Computed values

Ra₂AmTaO₆ (space group R3̄) was studied in DFT (r2SCAN), where its energy of formation equals -3.2 eV per atom.
Measurements on SnS (Pnma) find a formation enthalpy of -100 kJ/mol (298 K). Within MS2, α-tin(II) sulfide (space group Pnma) is found to have an energy of formation of -0.5 eV per atom.